At the DFT-r2SCAN level, the (133) surface plane of Ge5 La3 (#43) shows a surface energy of 0.8 J/m².
According to r2SCAN+rVV10, the (010) surface plane of N2 Y3 (#12) has a surface energy of 1.6 J/m².
According to DFT-r2SCAN, the (112) surface of WO3 (P4/nmm) has a surface energy of 0.5 J/m².
At the DFT-r2SCAN level, the (321) surface plane of Ag2 Ba1 Mg9 (#141) shows a surface energy of 0.8 J/m².